Simulation summary

Compound; Space group; System; Theory; Fractional contribution of the defect's hydrogen atom to the kinetic energy of the mode
hafnium oxide; Pca2_1, orthorhombic; H–N defect pair (H_i–N_O), charge -2, at a 4-fold site of O, C1 symmetry, local vibrational mode: the 2nd highest of 3; r2SCAN meta-GGA; 0.96